DFT results

We ran DFT (r2SCAN) on V₃GaC₂ (vanadium gallium carbide) (space group #194) and found that its unscreened Drude plasma energy is 3.54 eV, its smallest principal value of unscreened ħω_p is 1.88 eV, its lowest plasmon excitation energy is 13.34 eV, its solar absorptance at zero transmittance is 46 %, its fraction of daylight transmitted by a 10-nm-thick film is 25 % and its hyperbolic window width is 0.00 eV.
We ran hybrid DFT (HSE06) on Na₃Y₂MnSe₆ (sodium yttrium manganese selenide) (space group #12) and found that its calculated min. direct gap is 0.39 eV.
When the Pd-Cu-Zn compound Pd₃CuZn₂ (space group #65) is calculated with DFT (r2SCAN), the interband imaginary permittivity ε″ at 0.5 eV is 37, the interband imaginary permittivity ε″ at 0.75 eV is 33, the interband imaginary permittivity ε″ at 1 eV is 28, the interband imaginary permittivity ε″ at 1.25 eV is 23, the interband imaginary permittivity ε″ at 1.5 eV is 20 and the interband imaginary permittivity ε″ at 2 eV is 15.
When CsRb₂KBr₄ (cesium rubidium potassium bromide) (space group #10) is calculated with r²SCAN+rVV10, the energy above the convex hull is 26 meV per atom, the E_coh is 3.14 eV/atom and the theoretical density is 3.38 g/cc.
When Sc3CoNi2 (space group Cmmm) is calculated with DFT (r2SCAN), the mean atoms-in-molecules (AIM) basin volume for Sc is 10.8 Å3, the mean atoms-in-molecules (AIM) basin volume for Co is 20.3 Å3 and the mean atoms-in-molecules (AIM) basin volume for Ni is 20.5 Å3.
When the Ca-Ir-Zn compound CaIr₂Zn₃ (space group #63) is calculated with DFT (r2SCAN), the average Ca Bader charge is 1.42 e, the average Ir Bader charge is -1.11 e and the average Zn Bader charge is 0.26 e.
When Ca₃GaP₃ (calcium gallium phosphide) (space group #62) is calculated with DFT (r2SCAN), the shear modulus of elasticity is 35.6 GPa, the modulus of elasticity in tension is 87.7 GPa, the Poisson coefficient is 0.23, the theoretical density is 2.95 g/cc, the bulk modulus B is 53.8 GPa and the universal anisotropy index A^U is 0.16.
We ran DFT (r2SCAN) on the Hf-Pt-Al compound HfPt₉Al₂ (space group #123) and found that its plasma frequency is 3.53 eV, its root-mean-square Fermi velocity is 3.65 ×10⁵ m/s, its ρ0 × λ is 16.2 ×10⁻¹⁶ Ω m², its smallest intraband plasma frequency is 3.33 eV, its maximum plasma frequency is 3.63 eV and its resistivity–mean free path product along the best axis is 15.2 ×10⁻¹⁶ Ω m².